Simulation summary

## cyclo[CCHCH(O)CHCH]* → cyclo[CCCH(O)CHCH]* + H* on Ru(10-11)
harmonic transition-state theory on rev-vdW-DF2 results
remark: this method missed its lab check on barriers
log10(k<sub>f</sub>/s⁻¹) at 200 °C: 4.7
log10(k<sub>f</sub>/s⁻¹) at 300 °C: 6.2
log10(k<sub>f</sub>/s⁻¹) at 400 °C: 7.3
300 °C reverse rate constant per site at unit coverages, log10(k/s⁻¹): 7.7

## rutile SnO<sub>2</sub> (P4<sub>2</sub>/mnm), mercury substituting for tin (Hg<sub>Sn</sub>), charge -2, atom: Sn with 6 O at 1.98 to 2.09 Å, 3.2 Å from the defect
PBEsol ΔSCF on r²SCAN geometries results
remark: such values missed their lab check, which had only other elements
Sn 3d core-level shift relative to the perfect crystal: -0.99 eV

## HfCuGe<sub>2</sub> (P4/nmm), at the r2SCAN equilibrium geometry
r2SCAN results
ρ₀λ product along a (constant mean free path approximation): 11.8 ×10⁻¹⁶ Ω m²
ρ₀λ product along c (constant mean free path approximation): 20.7 ×10⁻¹⁶ Ω m²
ρλ (constant λ, from direction-averaged σ): 13.8 ×10⁻¹⁶ Ω m²

## MoCl<sub>5</sub>/m-HfO<sub>2</sub>(-111) adsorption system, fluorinated surface with 18.3 fluorine atoms/nm², molecular adsorption, coverage 0.76 nm⁻²
ωB97M-V//r²SCAN+rVV10 results
remark: not checked against measurements; the surface is metastable, as it has a lower form; a bond of the surface opens
E<sub>ad</sub> (negative values indicate attraction to the surface): -1.05 eV

## O substituting for one Si atom at a depth of 4.9 Å in Ni/Si-terminated NiSi(111), off-site relaxation of O, indices for a cell with b < a < c
rev-vdW-DF2 results
remark: this method missed its lab check on pure metals; a whole plane shifted sideways, so it may depend on the slab's size
E<sub>f</sub>(O_Si) referenced to H<sub>2</sub>O(g) − H<sub>2</sub>(g) and solid Si: 2.98 eV

## gaseous WOBr4, name: tetrabromooxotungsten
ωB97M-V//ωB97X-D3(BJ) results
W 5d component of the MO hosting the attached electron after geometry relaxation of the anion: 68 %
Br 4p component of the MO hosting the attached electron after geometry relaxation of the anion: 30 %
r.m.s. radius of the attached electron's orbital in the geometry-optimised anion: 1.8 Å

## clean W(110), Mo(C6H6)2 adsorbed on a full inhibitor layer of butanethiol (bound by BuSH → C4H9* + S* + ½ H2; 2.7 per nm²), less one molecule per cell,, 1.48 nm² supercell
r²SCAN+rVV10 results
remark: the inhibitors move aside, over an unknown barrier
d<sub>min</sub>(Mo_molecule–S_inhibitor): 2.47 Å
closest Mo···W contact, Mo of the molecule to W of the surface: 2.47 Å
Mo height of the precursor above the pristine layer's top heavy atom: -2.5 Å
adsorbate net charge from Bader analysis: -0.63 e

## the reaction SiH3N(C(CH3)(NCH3))(CH3)* → SiH2N(C(CH3)(NCH3))(CH3)* + H* on Ru/Si-terminated CsCl-type RuSi(110)
harmonic transition-state theory on r²SCAN+rVV10//rev-vdW-DF2 results
remark: the same calculation in rev-vdW-DF2 missed its lab check on barriers; it probably has a faster way to split; no saddle was found on the path
log10(k<sub>f</sub>/s⁻¹) at 200 °C: 10.0
log10(k<sub>f</sub>/s⁻¹) at 300 °C: 10.6
log10(k<sub>f</sub>/s⁻¹) at 400 °C: 11.0
300 °C reverse rate constant per site at unit coverages, log10(k/s⁻¹): 8.6
common logarithm of the reaction probability per molecule striking the surface from the gas at 300 °C: 0.0

## hydrogenated amorphous silicon, with 10% H (modelled as H12Si108), one H2 molecule, at one cell's bottleneck, in a ring of 15 Si atoms, centred 1.4 Å from the nearest atom of the undisturbed glass, closest contact H to H 1.62 Å
r²SCAN+rVV10 results
remark: a learned potential made the glass; for the intact gas, which may also react with the glass
diffusion jump length λ: 5.4 Å
maximum displacement of any glass atom between the initial and final states of the hop: 0.1 Å
diffusion barrier of that individual hop from its less stable site, with coarser settings: 0.86 eV
hopping barrier for that one jump from its deeper minimum, using coarser settings: 0.87 eV

## dissociative electron capture by gaseous SiCl<sub>3</sub> to give SiCl<sub>2</sub> + Cl⁻
r²SCAN-D4//ωB97X-D3(BJ) results
remark: not checked against measurements
thermodynamic energy threshold E<sub>thr</sub> at 0 K: -0.43 eV

## bulk InP (F-43m) in which 1.56% of the phosphorus sites are occupied by selenium (impurity density 3.1×10²⁰ cm⁻³), periodically repeated neutral impurities, r2SCAN+rVV10 lattice of the pure host
r2SCAN results
remark: the same calculation in HSE06 missed its lab check
Δm*<sub>opt</sub>/m*<sub>opt</sub> due to SOC (rigid-band undoped host, same electron count): 0.0 %

## Al(CH<sub>3</sub>)F* → Al(CH<sub>3</sub>)* + F* on Rh(211)
harmonic transition-state theory on r²SCAN+rVV10//rev-vdW-DF2 results
remark: the same calculation in rev-vdW-DF2 missed its lab check on barriers; the slab's lower magnetic state isn't used
log10(k<sub>f</sub>/s⁻¹) at 200 °C: 4.9
log10(k<sub>f</sub>/s⁻¹) at 300 °C: 6.3
log10(k<sub>f</sub>/s⁻¹) at 400 °C: 7.3
300 °C reverse rate constant per site at unit coverages, log10(k/s⁻¹): 9.0

## a-InGaZnO<sub>4</sub> model prepared by cooling at 3 K/ps, O atom (neighbours Ga at 1.85 Å (which has 4 O), Ga at 1.88 Å (5 O), Zn at 1.94 Å (4 O)), sample 1, generated by quenching, no defect introduced, smeared by 1 eV, energy axis anchored to the peak position measured for ZnO
r²SCAN with half a core hole results
remark: such values missed their lab check; a learned potential made the glass
O K-edge onset energy (σ = 0.25 Mb): 532.91 eV
center of mass of the O K-edge XAS spectrum between 528 and 548 eV: 538.88 eV
oxygen K-edge absorption peak energy (1st of 3 peaks): 535.6 eV
O K-edge absorption peak energy (2nd of 3 peaks): 539.7 eV
O K-edge absorption peak energy (3rd of 3 peaks): 544.5 eV

## 2H-MoSe<sub>2</sub> (space group P63/mmc) with Ta replacing 2% of the Mo atoms (3.2×10²⁰ cm⁻³), non-SOC calculation, bulk layered phase, ordered array of charge-neutral dopants, undoped lattice constants from r2SCAN+rVV10
LAK on r²SCAN+rVV10 geometries results
remark: not checked against measurements
penetration of the Fermi level into the valence band: 0.161 eV
CBM position above E<sub>F</sub>: 1.200 eV

## gas-phase reaction Ta(iPr)F4 → TaF4 + iPr
ωB97M-V//PBE0-D3(BJ) results
BDE_298: 257.5 kJ mol⁻¹
reaction free energy at 298 K and 1 bar: 204 kJ mol⁻¹
reaction free energy at 500 K and 1 bar: 167 kJ mol⁻¹
reaction free energy at 700 K and 1 bar: 130 kJ mol⁻¹

## wurtzite GaN alloyed with Be and Zr at 16.7% and 16.7% of the cation sites, respectively, fully relaxed Ga<sub>32</sub>Be<sub>8</sub>Zr<sub>8</sub>N<sub>48</sub> supercell, one special quasi-random structure
LDA results
remark: not checked against measurements
lattice parameter a: 3.181 Å
lattice parameter c: 5.034 Å

## the gas-phase reaction ZrF4(NH3) → ZrF4 + NH3
r²SCAN-D4//PBE0-D3(BJ) results
remark: not checked against measurements
BDE_298: 91.4 kJ mol⁻¹

## BF<sub>3</sub>/TiN(100), clean surface, molecular adsorption, coverage 0.86 nm⁻²
r²SCAN+rVV10 results
remark: this method missed its lab check
E<sub>ad</sub> (negative values indicate attraction to the surface): -1.97 eV

## O_i in bcc Mo at the asymmetric Σ75 GB (3 -4 0)/(2 -11 10), 52.2°, site at rank 88 of 142 in descending stability according to a machine-learned interatomic potential, solute atoms per area 0.67 nm⁻²
r2SCAN results
nearest-neighbor O-Mo distance (shortest): 1.96 Å
Bader charge on the oxygen solute: -1.25 e
V<sub>Vor</sub> of solute O: 10.7 Å^3

## the gas-phase reaction ZnMe(CH2SiMe3) → ZnMe + CH2SiMe3
PBE0-D3(BJ) results
reactant Zn-C distance to the leaving group: 1.927 Å
total WMBO to the leaving ligand: 0.51
relaxed stretching force constant of the bond being broken: 223 N/m
Bader fragment charge of the leaving ligand before dissociation: -0.42 e
vertical bond dissociation energy, electronic energy only: 350 kJ mol⁻¹

## gas-phase dissociative electron attachment e⁻ + ZnEt(NMe2) → ZnEt + NMe2⁻
B2GP-PLYP-D3(BJ)//ωB97X-D3(BJ) results
remark: not checked against measurements
thermodynamic energy threshold E<sub>thr</sub> at 0 K: 2.45 eV

## Cl-loss channel forming IrClBr2⁻ in DEA to gaseous IrCl2Br2
r²SCAN-D4//ωB97X-D3(BJ) results
remark: not checked against measurements; a ground state's spin is unsure
thermodynamic energy threshold E<sub>thr</sub> at 0 K: -0.65 eV

## OH-terminated amorphous SiO<sub>2</sub> (4.1 OH nm⁻²), reaction O-H* + HfCp(NMe2)3 → O-Hf(C5H5)(NMe2)2* + HNMe2 (HfCp(NMe2)3 = (cyclopentadienyl)tris(dimethylamido)hafnium) at a full inhibitor layer of methanesulfonic acid (bound by MeSO3H + OH* → CH3SO3* + H2O; 3.4 per nm²), less one molecule per cell,, at a gas pressure of 10 Pa, in a 1.45 nm² simulation cell
transition-state theory on ωB97M-V//r²SCAN+rVV10 results
remark: not checked against measurements; an unconfirmed saddle; one patch of a glass that a learned potential made; the slab has a lower form; with estimated vibrations
Arrhenius activation energy of the reaction from the adsorbed state at 250 °C: 0.35 eV
log10 of the first-order rate constant for reaction of the adsorbed species, in s⁻¹, at 250 °C: 5.9
log10 of the reactive sticking probability at 250 °C: -6.5

## CO on Si-terminated NiSi<sub>2</sub>(111)
r²SCAN+rVV10//rev-vdW-DF2 results
remark: the same calculation in rev-vdW-DF2 missed its lab check on binding energies
ΔG<sub>ads</sub> (harmonic approximation, 200 °C, 10 Pa): 0.79 eV
ΔG<sub>ads</sub> (harmonic approximation, 300 °C, 10 Pa): 1.01 eV
ΔG<sub>ads</sub> (harmonic approximation, 400 °C, 10 Pa): 1.23 eV